Calculated properties

We ran r²SCAN+U on CrMoF₆ (space group #148) and found that its elastic tensor component C11 is 63.7 GPa, its elastic tensor component C12 is -6.7 GPa, its elastic tensor component C13 is 31.6 GPa, its elastic tensor component C33 is 88.0 GPa, its elastic tensor component C44 is 56.6 GPa and its elastic tensor component C14 is -28.1 GPa.
We ran DFT-r2SCAN on TlPtF₆ (space group #148) and found that its elastic tensor component C11 is 28.1 GPa, its elastic tensor component C12 is 6.8 GPa, its elastic tensor component C13 is 18.0 GPa, its elastic tensor component C33 is 43.1 GPa, its elastic tensor component C44 is 14.5 GPa and its elastic tensor component C14 is 7.1 GPa.